Q: What does LAK on r2SCAN geometries give for an In atom (neighbours O at 2.11, 2.12, 2.22, 2.24 and 2.29 Å; nearest metal Zn at 3.00 Å; 4.64 Å from the defect) at an O vacancy (charge +1; the missing O was bonded to 1 In, 1 Ga and 2 Zn; nearest metals Ga at 1.9 Å, Zn at 2.0 Å, Zn at 2.3 Å, In at 2.5 Å and Zn at 3.0 Å) in amorphous InGaZnO4 generated with a cooling rate of 3 K/ps (remark: not checked against measurements; a learned potential made the glass; the isotropic part lacks core polarization; this form is never the stable one in HSE06)?
A: The isotropic ¹¹⁵In hyperfine coupling is 151 MHz, the principal ¹¹⁵In hyperfine value (smallest in size) is 147 MHz, the principal ¹¹⁵In hyperfine value (middle in size) is 147 MHz and the principal ¹¹⁵In hyperfine value (largest in size) is 160 MHz.